Calculated properties

Formula; Symmetry; Method; K0 [GPa]
YHfInAl; P4mm; DFT-PBEsol; 85
Y2Mn2Ga; Cmmm; DFT-HSE06; 89
CuNb2Sb3; P-4m2; DFT-PBEsol; 135
AgHfZn4; P6/mmm; DFT-PBEsol; 112
ordered Cs0.75Rb0.25Te; Pm; PET-OMAD-S (machine-learned potential); 13
Ta4Pt; C2/m; PET-OMat-S (machine-learned potential); 203
sodium hexafluoroarsenate; R-3; DFT-PBEsol; 7
MgAg2GeSe4; I-4; PET-MAD-S 1.6 (machine-learned potential); 47